First-principles data

According to r2SCAN, Pt5InSi in P4/mmm has a ρ_calc of 16.69 g/cc, a mean distance to the closest neighbouring atom of 2.550 Å, a lattice parameter a of 3.959 Å, a c-axis lattice parameter of 7.099 Å and an avg. NN distance at the Si site (8 neighbors) of 2.450 Å. At the r2SCAN level, MoGaAs in P4/nmm shows a ρ_calc of 8.460 g/cc, a mean distance to the closest neighbouring atom of 2.580 Å, a lattice parameter a of 3.477 Å, a c-axis lattice parameter of 7.812 Å and an avg. NN distance at the Mo site (9 neighbors) of 2.678 Å. According to PBEsol, TaZr4Zn3 in P4/mmm has a ρ_calc of 8.367 g/cc, a mean distance to the closest neighbouring atom of 2.875 Å, a lattice parameter a of 3.344 Å, a c-axis lattice parameter of 13.17 Å and an avg. NN distance at the Ta site (12 neighbors) of 3.052 Å. According to r2SCAN, Zr3Pt2NiGa3 in P-62m has a ρ_calc of 10.16 g/cc, a mean distance to the closest neighbouring atom of 2.630 Å, a lattice parameter a of 7.065 Å, a c-axis lattice parameter of 3.523 Å and an avg. NN distance at the Zr site (13 neighbors) of 3.014 Å. As measured, YAl2 (Fd-3m) has a density of 3.933 g/cm³ (X-ray density). At the r2SCAN level, YAl2 in P6_3/mmc shows a ρ_calc of 3.911 g/cc, a mean distance to the closest neighbouring atom of 2.900 Å, a lattice parameter a of 5.516 Å, a c-axis lattice parameter of 9.208 Å and an avg. NN distance at the Y site (16 neighbors) of 3.292 Å. According to HSE06+D3, ordered Mo0.5W0.5S3 in P4cc has a ρ_calc of 4.079 g/cc, a mean distance to the closest neighbouring atom of 2.123 Å, a lattice parameter a of 5.734 Å, a c-axis lattice parameter of 11.69 Å, an avg. distance from W to its 5 NNs of 2.281 Å and an avg. distance from Mo to its 5 NNs of 2.284 Å. According to r2SCAN, YAu5 in P-62m has a ρ_calc of 15.57 g/cc, a mean distance to the closest neighbouring atom of 2.960 Å, a lattice parameter a of 5.134 Å, a c-axis lattice parameter of 5.015 Å and an avg. NN distance at the Y site (12 neighbors) of 3.003 Å. At the r2SCAN level, Ti2Pt2Au2InAl in P-4m2 shows a ρ_calc of 12.77 g/cc, a mean distance to the closest neighbouring atom of 2.707 Å, a lattice parameter a of 4.391 Å, a c-axis lattice parameter of 6.891 Å and an avg. NN distance at the Au site (13 neighbors) of 2.918 Å. At the PBEsol level, Sc2CoGa in P4/mmm shows a ρ_calc of 5.513 g/cc, a mean distance to the closest neighbouring atom of 2.735 Å and an avg. distance from Ga to its 12 NNs of 2.965 Å. At the r2SCAN level, MgHgGe2As3P in P1 shows a ρ_calc of 5.363 g/cc, a mean distance to the closest neighbouring atom of 2.430 Å, a lattice parameter a of 5.878 Å, a lattice parameter b of 5.931 Å, a c-axis lattice parameter of 6.929 Å and an avg. NN distance at the Ge site (4 neighbors) of 2.416 Å. According to r2SCAN, PbSiO4 in C222_1 has a ρ_calc of 5.556 g/cc, a mean distance to the closest neighbouring atom of 1.706 Å, a c-axis lattice parameter of 7.850 Å and an avg. NN distance at the Pb site (4 neighbors) of 2.068 Å. In the lab, NaS (α, Na2O2 type, P-62m) shows a density of 2.01 g/cm³. According to r2SCAN, NaS in P-1 has a ρ_calc of 1.881 g/cc, a mean distance to the closest neighbouring atom of 2.463 Å, a lattice parameter a of 4.521 Å, a lattice parameter b of 4.921 Å, a c-axis lattice parameter of 5.427 Å and a mean first-shell distance at the S site of 2.142 Å. According to r2SCAN, In3Ga2Al2P7 in I-4m2 has a ρ_calc of 3.965 g/cc, a mean distance to the closest neighbouring atom of 2.426 Å, a lattice parameter a of 3.990 Å, a c-axis lattice parameter of 39.70 Å and an avg. NN distance at the P site (4 neighbors) of 2.450 Å. According to r2SCAN, Mg3HgZn2S2Se4 in P1 has a ρ_calc of 4.465 g/cc, a mean distance to the closest neighbouring atom of 2.440 Å, a lattice parameter a of 7.088 Å, a lattice parameter b of 7.089 Å, a c-axis lattice parameter of 7.116 Å and an avg. distance from Mg to its 4 NNs of 2.533 Å. According to PBEsol, Cd4SSe3 in P-4m2 has a ρ_calc of 5.455 g/cc, a mean distance to the closest neighbouring atom of 2.599 Å, a lattice parameter a of 4.263 Å, a c-axis lattice parameter of 12.04 Å and an avg. NN distance at the Cd site (4 neighbors) of 2.610 Å. According to r2SCAN, CsNaIn2Si2 in P4mm has a ρ_calc of 3.951 g/cc, a mean distance to the closest neighbouring atom of 3.016 Å, a lattice parameter a of 4.511 Å, a c-axis lattice parameter of 9.122 Å and an avg. NN distance at the Cs site (13 neighbors) of 4.081 Å. At the r2SCAN level, Pb3Zn2Te5 in I-4m2 shows a ρ_calc of 5.947 g/cc, a mean distance to the closest neighbouring atom of 2.866 Å, a lattice parameter a of 4.583 Å, a c-axis lattice parameter of 36.96 Å and an avg. NN distance at the Pb site (4 neighbors) of 3.132 Å. As measured, Ca2GeO4 (α) has a density of 3.62 g/cm³. According to r2SCAN, Ca2GeO4 in Ama2 has a ρ_calc of 3.857 g/cc, a mean distance to the closest neighbouring atom of 1.898 Å, a lattice parameter a of 7.644 Å, a lattice parameter b of 8.578 Å and a c-axis lattice parameter of 5.693 Å. At the r2SCAN level, AgCu2Al in P4/mmm shows a ρ_calc of 7.975 g/cc, a mean distance to the closest neighbouring atom of 2.643 Å, a lattice parameter a of 3.924 Å, a c-axis lattice parameter of 3.543 Å and an avg. NN distance at the Ag site (12 neighbors) of 2.687 Å. At the PBEsol level, ZnSm2Y in P4mm shows a ρ_calc of 6.729 g/cc, a mean distance to the closest neighbouring atom of 3.184 Å, a lattice parameter a of 3.591 Å, a c-axis lattice parameter of 8.709 Å and an avg. NN distance at the Zn site (12 neighbors) of 3.245 Å. According to r2SCAN, LiLaPtSn in F-43m has a ρ_calc of 9.123 g/cc, a mean distance to the closest neighbouring atom of 3.006 Å, a lattice parameter a of 6.943 Å and an avg. NN distance at the La site (8 neighbors) of 3.006 Å. According to PBEsol, NbRu2 in P-6m2 has a ρ_calc of 11.13 g/cc, a mean distance to the closest neighbouring atom of 2.681 Å, a lattice parameter a of 2.759 Å, a c-axis lattice parameter of 13.36 Å and an avg. NN distance at the Nb site (12 neighbors) of 2.780 Å. At the HSE06 level, SrCaZn2Cl8 in I-4 shows a ρ_calc of 3.021 g/cc, a mean distance to the closest neighbouring atom of 2.402 Å, a lattice parameter a of 6.457 Å, a c-axis lattice parameter of 14.30 Å, an avg. distance from Sr to its 8 NNs of 3.018 Å and an avg. distance from Ca to its 8 NNs of 2.937 Å. According to r2SCAN, Zr3Pt4P4 in I-42m has a ρ_calc of 9.145 g/cc, a mean distance to the closest neighbouring atom of 2.559 Å, a lattice parameter a of 6.024 Å, a c-axis lattice parameter of 11.79 Å and a mean first-shell distance at the P site of 2.720 Å.